monoclinic Ag2Li [#10], uniaxial strain ε = +1.5% along [010] by SevenNet-l3i5 (machine-learned potential) → strain energy E_s 0.410 meV atom⁻¹, uniaxial stress (+ tensile, − compressive) 0.488 GPa
alpha-CsCl [Pm-3m], -0.75% biaxial strain in the (001) plane by PBEsol → strain energy E_s 0.622 meV atom⁻¹, mean in-plane stress σ_∥ (positive = tensile) -0.324 GPa
α-Fe, +2.25% axial strain along [110] at fixed cross-section by LDA (remark: doubtful) → strain energy E_s 6.114 meV atom⁻¹
trigonal WNbCN [#156], +1.2% (0001) biaxial strain by PET-OMAD-S (machine-learned potential) → strain energy E_s 5.236 meV atom⁻¹, mean in-plane stress σ_∥ (positive = tensile) 6.484 GPa
ScTaC2 [P63/mmc], +0.5% biaxial strain in the (11-20) plane by PET-OMat-S (machine-learned potential) → strain energy E_s 0.827 meV atom⁻¹, mean in-plane stress σ_∥ (positive = tensile) 2.194 GPa
orthorhombic Ti2ZrBa3O9 [#25], under +2.25% shear between [010] and [100] by PET-OMat-S (machine-learned potential) (remark: doubtful: the cell may not be fully relaxed) → strain energy E_s 2.240 meV atom⁻¹, tangential stress 2.278 GPa
tetragonal TiHfPb2O6 [#87], +0.8% (001) biaxial strain by PET-MAD-S 1.6+D3(BJ) (machine-learned potential) → strain energy E_s 1.501 meV atom⁻¹, mean in-plane stress σ_∥ (positive = tensile) 2.297 GPa
trigonal Al2PBi [#156], +1.6% (11-20) biaxial strain by PBEsol → strain energy E_s 4.519 meV atom⁻¹, mean in-plane stress σ_∥ (positive = tensile) 1.705 GPa